reaction BH3* → BH2* + H* on Ir(111) precovered with 1.9 hfac per nm², 1.61 nm² cell, hfac: hexafluoroacetylacetonate
functional: RPBE//rev-vdW-DF2
remark: no saddle was found on the path; the clean surface's cell may differ in width; the clean surface's value is doubtful
energy of the proposed path's top less that on the clean surface, both relative to the gas: 0.48 eV